| compound | space group | system | method | remark | result | lab value |
|---|---|---|---|---|---|---|
| Br3ClKNa2Tl | Pm, No. 6 | - | SCAN | doubtful: it includes the strain energy of another functional's geometry | formation energy -1.74 eV per atom | - |
| GaGe2SbSe5 | P3m1, No. 156 | - | DFT-HSE06 | - | density of states within about 0.2 eV of the Fermi level 0.177 states/eV per atom | - |
| Al3AsGaSb3 | Pmm2, No. 25 | (100)-plane biaxial strain: -0.75% | DFT-r2SCAN | - | volume 27.4 Å³ per atom | - |
| Ge2Ru2ScSr | P4mm, No. 99 | - | LAK | - | formation energy -0.56 eV per atom | - |
| Ga3HfN3Zr5 | Cm, No. 8 | - | PET-OMAD-S (machine-learned potential) | - | shear modulus (Hill average) 80.39 GPa; Young's modulus (Hill average) 202.3 GPa; highest zone-centre vibration of the computed cell 538.9 cm⁻¹; energy of mixing from Hf2GaN and Zr2GaN in the R3m structure -0.107 meV/atom; Poisson's ratio (Hill average) 0.259; longitudinal speed of sound in a polycrystal 5.619 km/s | - |
| Bi2S2Te | C2/m, No. 12 | - | HSE06+D3(BJ) | - | bulk modulus 42 GPa | - |
| AsPRu4Si2Sr2 | Amm2, No. 38 | - | MACE-MPA-0 (machine-learned potential) | without LO-TO splitting | highest zone-center phonon 361 cm⁻¹ | - |
| Co2Si | Fm-3m | +1% biaxial strain in the (001) plane | PBEsol+DMFT | - | largest lasting moment of a d shell in the paramagnet 0.280 μB; largest instantaneous moment of a d shell 1.393 μB; mass enhancement of the quasiparticles 1.555 | - |
| AlPd2Pt | P4/mmm, No. 123 | - | PET-OMAD-S (machine-learned potential) | - | volume 14.3 Å³ per atom | - |
| ordered TiTa0.5Nb1.5 | Cmmm, No. 65 | - | TM | - | formation energy 0.06 eV per atom | - |
| GaLi3 | Fm-3m, No. 225 | (110)-plane biaxial strain: -1.2% | WC | - | density of states within about 0.2 eV of the Fermi level 0.394 states/eV per atom; mean Fermi velocity 8.099 10⁵ m/s | - |
| CdTe | Pnma | - | HSEsol | - | calculated band gap 1.09 eV | CdTe (phase not stated): band gap = 1.44 eV (298 K, one of two polymorphs) |
| Ge2SeSn2Te3 | R3m, No. 160 | - | r2SCAN+rVV10 | - | hole mass (harmonic mean over directions) 0.301 m_e | - |
| InGa3P4 | P3m1 | - | DFT-PBEsol | - | volume 21.4 Å³ per atom | - |
| In3SbSe2 | I4/mmm, No. 139 | - | DFT-r2SCAN | - | volume 26.2 Å³ per atom | - |
| CaInLa2N | P4/mmm, No. 123 | - | DFT-PBEsol | - | density of states within about 0.4 eV of the Fermi level 0.534 states/eV per atom; highest zone-centre vibration of the computed cell 361.2 cm⁻¹ | - |
| CuMn | P4/mmm, No. 123 | - | rMS-RPBEl | - | calculated band gap 0.00 eV | - |
| Cl2F4Rb2Zr | C2/m, No. 12 | - | DFT-HSE06 | - | elastic Debye temperature 181.9 K | - |
| TiSi2-type Al2Ru | - | [010] axis strained uniaxially by -0.75% | DFT-PBEsol | - | lowest optical phonon at the zone centre (negative if imaginary) 132.3 cm⁻¹ | - |
| CaNiP2Pd | I-4m2, No. 119 | +3.6% strain along [001], no Poisson relaxation | DFT-HSE06 | - | calculated band gap 0.00 eV | - |
| Ge2LaNi | R-3m, No. 166 | - | DFT-PBEsol | - | lowest optical phonon at the zone centre (negative if imaginary) 126.4 cm⁻¹; resistivity from phonons at 300 K (in the basal plane) 17.24 μΩ cm; resistivity from phonons at 300 K (along c) 19.58 μΩ cm; electron-phonon coupling constant λ 0.218; electrons' mean free path at 300 K 11.59 nm | - |
| ordered NbTe0.5Se1.5 | P3m1, No. 156 | - | vdW-DF-C09 | doubtful: it includes the strain energy of another functional's geometry | formation energy -0.76 eV per atom | - |
| Ga3AlP4 | Cm | - | DFT (LDA) | - | calculated smallest direct gap 0.872 eV | - |
| ordered RuAl0.5Ga0.5 | P4/mmm, No. 123 | - | DFT-r2SCAN | - | density of states within about 0.4 eV of the Fermi level 0.766 states/eV per atom; shear modulus (Hill average) 112.2 GPa; Young's modulus (Hill average) 289.0 GPa; highest zone-centre vibration of the computed cell 346.5 cm⁻¹; energy of mixing from RuAl and RuGa in the Pm-3m structure -5.529 meV/atom; Poisson's ratio (Hill average) 0.287 | - |
| Al3As4Ga2InSb2 | Cm, No. 8 | - | DFT-HSE06 | - | volume 25.8 Å³ per atom | - |
| TiCu3Zn4 | P4/mmm | - | DFT-HSE06 | - | calculated band gap 0.00 eV | - |
| AgAl3Ti2 | Cmmm, No. 65 | - | DFT-PBEsol | - | calculated band gap 0.00 eV | - |
| Cu2NiO4Si | P2/m, No. 10 | [001] axis strained uniaxially by -1.6% | MACE-MPA-0 (machine-learned potential) | - | energy relative to the unstrained cell 2.384 meV/atom; uniaxial stress, positive in tension -4.539 GPa | - |
| Na2SrOsO6 | Fm-3m | - | DFT-r2SCAN | doubtful | mean electronic relative permittivity 4.088; long-wavelength refractive index (mean over directions) 2.022 | - |
| Ag2Zn3 | R-3m, No. 166 | - | DFT-r2SCAN | - | density of states within about 0.2 eV of the Fermi level 0.205 states/eV per atom | - |
| O2V(R) | - | (110)-plane biaxial strain: +0.75% | DFT-r2SCAN | - | lattice constant a 4.552 Å; lattice constant c 2.851 Å; density 4.663 g/cm³; mean distance to the nearest neighbour 1.916 Å; shortest distance from O to its first shell of neighbours 1.912 Å; longest distance from O to its first shell of neighbours 1.950 Å | unstrained VO2 (C4 (rutile type), P42/mnm): density = 4.65 g/cm³; unstrained VO2 (rutile, P42/mnm): a = 4.556, c = 2.86 Å (high-temperature form) |
| ordered Ga0.5Al0.5N | Cm, No. 8 | - | DFT-r2SCAN | - | lattice constant a 11.54 Å; lattice constant b 3.145 Å; lattice constant c 5.441 Å; density 4.755 g/cm³; mean distance to the nearest neighbour 1.902 Å; β of the conventional cell 118.1 ° | - |